First-principles data

crystal; system; method; remark; isotropic HFCC (183W) of the atom with the largest spin population, charge state -1 [MHz]
W on Hf's site near the interface of amorphous HfO2 on monolayer WS2; 2.2 Å into the amorphous HfO2 from interface 1, at a site bonded to 7 O; HSE06+D3(BJ); "one site in one model; the defect moves or rebonds away from this site; this method missed its lab check"; -17.6